Simulation summary

[HSE06] CaCu6O8 (space group Fm-3m): largest magnitude of the magnetisation integrated over one Cu-centred atomic sphere = 0.68 μ_B
[HSE06] CaLaTe2 (space group P63/mmc): largest magnitude of the magnetisation integrated over one La-centred atomic sphere = 0.30 μ_B